First-principles data

* ZnTe in F-43m, no. 216: WC energy relative to the wurtzite structure -6.14 meV/atom
* BN in P-6m2, no. 187: MACE-MPA-0 (machine-learned potential) energy relative to the wurtzite structure 2451 meV/atom
* layered hexagonal AlN, initial space group P63/mmc: PBEsol energy relative to the wurtzite structure 91.58 meV/atom
* InN in P63/mmc: r²SCAN energy relative to the wurtzite structure 356.7 meV/atom
* NiAs-type MgTe: PET-OMat-S (machine-learned potential) energy relative to the wurtzite structure 54.57 meV/atom
* GaN in P63/mmc, no. 194: RPBE energy relative to the wurtzite structure 621.5 meV/atom
* GaP in P-6m2, no. 187: GFN1-xTB (tight binding) energy relative to the wurtzite structure 494.4 meV/atom
* rock-salt MgO: rVV10 energy relative to the wurtzite structure -69.26 meV/atom